triclinic Ta6S (P-1, No. 2), gold interstitial (Au_i)
functional: r²SCAN
total magnetic moment of the cell with one extra Au atom relative to the pristine cell: 0.00 μ_B